We ran DFT (r2SCAN) on tetragonal Y4LiZn [P4/mmm, no. 123] and found that its theoretical density is 4.335 g cm⁻³, its average nearest-neighbor distance ⟨dNN⟩ is 3.137 Å, its lattice parameter a is 3.614 Å, its cell length c is 12.55 Å and its avg. NN distance at the Li site (8 neighbors) is 3.186 Å.
We ran DFT (r2SCAN) on trigonal HgZn3S2Se2 [P3m1, no. 156] and found that its theoretical density is 5.665 g cm⁻³, its average nearest-neighbor distance ⟨dNN⟩ is 2.396 Å, its lattice parameter a is 3.992 Å, its cell length c is 13.14 Å and its avg. NN distance at the Hg site (4 neighbors) is 2.558 Å.
We ran hybrid DFT (HSE06) on ZrSnO4 [C2/m] and found that its theoretical density is 5.274 g cm⁻³, its average nearest-neighbor distance ⟨dNN⟩ is 1.990 Å, its lattice parameter a is 13.09 Å, its cell parameter along the b axis is 3.972 Å, its cell length c is 6.949 Å and its conventional-cell β is 107.3 °.
When cubic NaBaLaWO6 [F-43m, no. 216] is calculated with DFT (PBEsol), the theoretical density is 6.201 g cm⁻³, the average nearest-neighbor distance ⟨dNN⟩ is 2.186 Å, the lattice parameter a is 8.528 Å and the avg. NN distance at the La site (6 neighbors) is 2.338 Å.
We ran DFT (PBEsol) on ErAuCu4 [F-43m] (+1.2% biaxial strain in the (001) plane) and found that its theoretical density is 11.82 g cm⁻³, its average nearest-neighbor distance ⟨dNN⟩ is 2.598 Å, its shortest Cu–neighbor distance in the first coordination shell is 2.457 Å, its first-shell Cu bond distance (max.) is 2.510 Å and its relative change in the (001) interplanar spacing is -1.245 %.
When monoclinic Sn6S2SeTe3 [C2/m, no. 12] is calculated with DFT (r2SCAN), the theoretical density is 5.976 g cm⁻³, the average nearest-neighbor distance ⟨dNN⟩ is 2.997 Å, the lattice parameter a is 7.513 Å, the cell parameter along the b axis is 13.02 Å, the cell length c is 7.467 Å and the conventional-cell β is 109.6 °.
When Cs2RbBi3Te2SSe3 [P1] is calculated with DFT (r2SCAN), the theoretical density is 5.863 g cm⁻³, the average nearest-neighbor distance ⟨dNN⟩ is 3.073 Å, the lattice parameter a is 7.631 Å, the cell parameter along the b axis is 7.636 Å, the cell length c is 8.795 Å and the average distance from Cs to its 6 nearest neighbors is 3.636 Å.
We ran DFT (r2SCAN) on tetragonal AgZn3 [I4/mmm, no. 139] and found that its theoretical density is 8.554 g cm⁻³, its average nearest-neighbor distance ⟨dNN⟩ is 2.745 Å, its lattice parameter a is 3.883 Å, its cell length c is 7.830 Å and its avg. NN distance at the Ag site (12 neighbors) is 2.753 Å.
When Sc3CoAl3Sn2 [P-62m] is calculated with DFT (r2SCAN), the theoretical density is 4.984 g cm⁻³, the average nearest-neighbor distance ⟨dNN⟩ is 2.631 Å, the lattice parameter a is 6.963 Å, the cell length c is 4.063 Å and the avg. NN distance at the Sn site (9 neighbors) is 2.920 Å.
When orthorhombic Ca4Ag3AuP4 [Imm2, no. 44] is calculated with DFT (r2SCAN), the theoretical density is 5.347 g cm⁻³, the average nearest-neighbor distance ⟨dNN⟩ is 2.700 Å, the lattice parameter a is 4.308 Å, the cell parameter along the b axis is 15.56 Å, the cell length c is 7.454 Å and the average distance from Au to its 3 nearest neighbors is 2.481 Å.
We ran DFT (r2SCAN) on tetragonal Sc4BiSb3Se4 [I4mm, no. 107] and found that its theoretical density is 5.993 g cm⁻³, its average nearest-neighbor distance ⟨dNN⟩ is 2.806 Å, its lattice parameter a is 5.462 Å, its cell length c is 19.88 Å, its average distance from Sb to its 5 nearest neighbors is 3.002 Å and its average distance from Bi to its 5 nearest neighbors is 3.034 Å.
We ran DFT (r2SCAN) on rhombohedral SrAgCuZn [R3m, no. 160] and found that its theoretical density is 5.999 g cm⁻³, its average nearest-neighbor distance ⟨dNN⟩ is 2.712 Å, its lattice parameter a is 4.402 Å, its cell length c is 16.05 Å and its avg. NN distance at the Ag site (6 neighbors) is 2.663 Å.
When orthorhombic Al4ZrSiO10 [Amm2, no. 38] is calculated with DFT (r2SCAN), the theoretical density is 3.953 g cm⁻³, the average nearest-neighbor distance ⟨dNN⟩ is 1.824 Å, the lattice parameter a is 9.796 Å, the cell parameter along the b axis is 3.548 Å, the cell length c is 9.362 Å and the average distance from Si to its 6 nearest neighbors is 1.821 Å.
We ran DFT (r2SCAN) on CsRb2InBr3Cl [Pm] and found that its theoretical density is 3.516 g cm⁻³, its average nearest-neighbor distance ⟨dNN⟩ is 3.319 Å, its lattice parameter a is 8.381 Å, its cell parameter along the b axis is 4.894 Å, its cell length c is 8.440 Å and its conventional-cell β is 108.8 °.
We ran DFT (r2SCAN) on Li5PO [P4/mmm] and found that its theoretical density is 1.752 g cm⁻³, its average nearest-neighbor distance ⟨dNN⟩ is 2.267 Å, its lattice parameter a is 3.722 Å, its cell length c is 5.587 Å and its avg. NN distance at the O site (8 neighbors) is 2.173 Å.
We ran DFT (PBEsol) on orthorhombic Sc6NiPd2Zn3 [Cmmm, no. 65] and found that its theoretical density is 5.885 g cm⁻³, its average nearest-neighbor distance ⟨dNN⟩ is 2.790 Å, its lattice parameter a is 4.621 Å, its cell parameter along the b axis is 13.87 Å, its cell length c is 6.496 Å and its average distance from Pd to its 8 nearest neighbors is 2.808 Å.
We ran DFT (r2SCAN) on tetragonal MgCdSc8Zr2 [I4/mmm, no. 139] and found that its theoretical density is 3.959 g cm⁻³, its average nearest-neighbor distance ⟨dNN⟩ is 3.165 Å, its lattice parameter a is 4.579 Å, its cell length c is 27.16 Å, its average distance from Mg to its 12 nearest neighbors is 3.166 Å and its average distance from Cd to its 12 nearest neighbors is 3.166 Å.
We ran hybrid DFT (HSE06) on rhombohedral KN3 (potassium azide) [R-3m, no. 166] and found that its theoretical density is 1.612 g cm⁻³, its average nearest-neighbor distance ⟨dNN⟩ is 1.600 Å, its lattice parameter a is 4.221 Å, its cell length c is 16.24 Å and its avg. NN distance at the K site (6 neighbors) is 2.879 Å. Experiment gives KN3 (I4/mcm) a density of 2.04 g/cm³ (293 K).
We ran DFT (r2SCAN) on Ge2Sn [Imm2] and found that its theoretical density is 5.469 g cm⁻³, its average nearest-neighbor distance ⟨dNN⟩ is 2.528 Å, its lattice parameter a is 4.225 Å, its cell parameter along the b axis is 12.68 Å, its cell length c is 5.986 Å and its avg. NN distance at the Sn site (4 neighbors) is 2.642 Å.
We ran DFT (r2SCAN) on tetragonal ordered Cd0.5Hg0.5S [P-4m2, no. 115] (2 + 2 superlattice) and found that its theoretical density is 6.090 g cm⁻³, its average nearest-neighbor distance ⟨dNN⟩ is 2.552 Å, its lattice parameter a is 4.178 Å, its cell length c is 11.78 Å, its average distance from Cd to its 4 nearest neighbors is 2.546 Å and its average distance from Hg to its 4 nearest neighbors is 2.566 Å.
When monoclinic Sn3Ge3S2Te4 [Cm, no. 8] is calculated with DFT (PBEsol), the theoretical density is 6.018 g cm⁻³, the cell parameter along the b axis is 4.181 Å, the conventional-cell β is 108.9 ° and the average distance from S to its 3 nearest neighbors is 2.686 Å.
When Ta4Ge3Sn [Pm] is calculated with DFT (r2SCAN), the theoretical density is 11.56 g cm⁻³, the average nearest-neighbor distance ⟨dNN⟩ is 2.749 Å, the lattice parameter a is 6.901 Å, the cell parameter along the b axis is 2.872 Å, the cell length c is 7.848 Å and the conventional-cell β is 101.8 °.
When tetragonal Y3Fe2In [P4/mmm, no. 123] is calculated with DFT (PBEsol), the theoretical density is 6.479 g cm⁻³, the average nearest-neighbor distance ⟨dNN⟩ is 2.963 Å, the lattice parameter a is 3.406 Å, the cell length c is 10.90 Å and the avg. NN distance at the In site (14 neighbors) is 3.382 Å.
When orthorhombic Cd2MgS2Te [Imm2, no. 44] is calculated with DFT (r2SCAN), the theoretical density is 4.413 g cm⁻³, the average nearest-neighbor distance ⟨dNN⟩ is 2.570 Å, the lattice parameter a is 4.299 Å, the cell parameter along the b axis is 4.311 Å, the cell length c is 17.91 Å and the avg. NN distance at the Mg site (4 neighbors) is 2.621 Å.
When orthorhombic TlInF2 [Imma, no. 74] is calculated with r²SCAN+rVV10, the theoretical density is 7.546 g cm⁻³, the average nearest-neighbor distance ⟨dNN⟩ is 2.361 Å, the lattice parameter a is 4.983 Å, the cell parameter along the b axis is 5.029 Å, the cell length c is 12.55 Å and the average distance from Tl to its 5 nearest neighbors is 2.654 Å.
When cubic K4Ba4As3P [P-43m, no. 215] is calculated with DFT (r2SCAN), the theoretical density is 3.413 g cm⁻³, the average nearest-neighbor distance ⟨dNN⟩ is 3.343 Å, the lattice parameter a is 7.763 Å, the average distance from P to its 8 nearest neighbors is 3.338 Å and the average distance from As to its 8 nearest neighbors is 3.369 Å.
We ran DFT (r2SCAN) on tetragonal ScZn2Sb [I4/mmm, no. 139] and found that its theoretical density is 6.386 g cm⁻³, its average nearest-neighbor distance ⟨dNN⟩ is 2.822 Å, its lattice parameter a is 3.991 Å, its cell length c is 9.714 Å and its avg. NN distance at the Zn site (12 neighbors) is 3.036 Å.
When orthorhombic BaLu2O4 [Cmcm, no. 63] is calculated with hybrid DFT (HSE06), the theoretical density is 8.672 g cm⁻³, the average nearest-neighbor distance ⟨dNN⟩ is 2.274 Å, the lattice parameter a is 3.367 Å, the cell parameter along the b axis is 11.11 Å, the cell length c is 11.29 Å and the avg. NN distance at the Lu site (6 neighbors) is 2.273 Å.
We ran DFT (r2SCAN) on In3Ga4P4As3 [R3m] and found that its theoretical density is 4.874 g cm⁻³, its average nearest-neighbor distance ⟨dNN⟩ is 2.453 Å, its lattice parameter a is 4.047 Å, its cell length c is 70.05 Å and its avg. NN distance at the Ga site (4 neighbors) is 2.435 Å.
We ran DFT (r2SCAN) on orthorhombic SrAg2SnGe [Imm2, no. 44] and found that its theoretical density is 7.052 g cm⁻³, its average nearest-neighbor distance ⟨dNN⟩ is 2.806 Å, its lattice parameter a is 4.264 Å, its cell parameter along the b axis is 4.536 Å, its cell length c is 12.05 Å and its avg. NN distance at the Sn site (4 neighbors) is 2.796 Å.
When tetragonal In5N4Sb [I-4, no. 82] is calculated with DFT (r2SCAN), the theoretical density is 6.807 g cm⁻³, the average nearest-neighbor distance ⟨dNN⟩ is 2.238 Å, the lattice parameter a is 8.266 Å, the cell length c is 5.368 Å and the avg. NN distance at the N site (4 neighbors) is 2.205 Å.
When monoclinic MgPb2SnS4 [C2/m, no. 12] is calculated with DFT (PBEsol), the theoretical density is 6.130 g cm⁻³, the average nearest-neighbor distance ⟨dNN⟩ is 2.735 Å, the lattice parameter a is 13.43 Å, the cell parameter along the b axis is 4.013 Å, the cell length c is 7.009 Å and the conventional-cell β is 100.4 °.